First-principles data

We ran PBE0@PBE on Se substituting for S (site 3 of 6) in HgZnS2 (Cm) (1 in 18) and found that its theoretical largest spacing between adjacent energy levels near the Fermi level is 2.297 eV and its theoretical gap between the highest occupied and lowest unoccupied levels is 2.297 eV. When the point defect Nb_{Hf} in HfSiC2 (R3m) (1 in every 7, with +2.25% equibiaxial strain parallel to (0001) in the ordered crystal's frame) is calculated with r²SCAN (remark: doubtful), the total magnetic moment per cell is 1 μ_B. When the point defect Mg_{Au} (next to 2 Ag, 6 Au and 4 Pd) in AgAu2Pd (P2/m) (Mg doping level: 12.5%) is calculated with revPBE, the electronic density of states near the Fermi level (within about 0.4 eV) is 0.287 states/eV per atom. We ran r2SCAN+rVV10 on the point defect V_{Lu}^0 in LuRbOS (R3m) (pure-element reservoirs, 28-atom supercell) (remark: doubtful: it includes the strain energy of another functional's geometry) and found that its energy of formation is 8.95 eV.